Experiment gives HfSe2 (P-3m1) a band gap of 1.13 eV (CdI2 type, indirect, optical absorption). Calculations on 1T-hafnium diselenide with DFT-LDA (remark: doubtful: the gap is so narrow that the bands may be crossed or inverted) yield a calculated band-gap energy of 0.0 eV.

With r2SCAN meta-GGA, we obtain for Sn3Ge5 [Cm, no. 8] (sheared by +2.25% between the [010] and [100] axes) an average nearest-neighbor distance of 2.559 Å, a shortest Sn nearest-neighbour distance of 2.596 Å and a longest center-to-vertex distance in the Sn coordination polyhedron of 2.736 Å.

With rev-vdW-DF2, we obtain for PdSe2O5 [C2/c, no. 15] (sheared by +2.25% between the [001] and [010] axes) a calculated minimum direct energy gap of 0.804 eV.

With MACE-MPA-0 (machine-learned potential), we obtain for LaY3Si6N8O6 [Cm] a lowest ω_opt(Γ) (< 0 if imaginary) of 79.35 cm⁻¹.

With GGA-PBEsol, we obtain for TaNbCN [Pmm2, no. 25] a density of states within about 0.2 eV of the Fermi energy of 0.528 states/eV per atom.

With PET-MAD-S 1.6 (machine-learned potential), we obtain for Si5Ge3 [P-43m, no. 215] (P = 1.5 GPa) a lowest ω_opt(Γ) (< 0 if imaginary) of 109.4 cm⁻¹.

With PBE+D3(BJ), we obtain for HfSnSe4 [P2/m, no. 10] a D(EF) of 0.242 states/eV per atom.

With DFT-LDA, we obtain for GaGe2SbTe5 [P3m1, no. 156] an E_form of -0.1 eV/atom.